{"compound": "α-GeSe", "space_group": "Pnma", "system": "+0.75% uniaxial strain along [010]", "method": "r2SCAN meta-GGA", "remark": "doubtful", "hole effective mass (harmonic mean over directions) [m_0]": 1.251}
{"compound": "ordered Cd0.2Hg0.8Se0.6S0.2Te0.2", "space_group": "#20", "method": "DFT (PBEsol)", "volume per atom [Å³ per atom]": 29.0}
{"compound": "NiCuAl2", "space_group": "#123", "method": "r2SCAN meta-GGA", "volume per atom [Å³ per atom]": 12.3}
{"compound": "Mg2Ni3Si", "space_group": "#166", "system": "uniaxial ε_[0001] = -3%, ε⊥ = 0", "method": "r2SCAN meta-GGA", "nearest-neighbor distance averaged over all atoms [angstrom]": 2.393, "distance from nickel to the closest atom in its first coordination shell [angstrom]": 2.276, "distance from Ni to its farthest first-shell neighbor [angstrom]": 2.813}